Calculated properties

| Crystal | Space group | Method | Energy of formation [eV per atom] |
|---|---|---|---|
| NaZnSb | P4/nmm | HSE | -0.40 |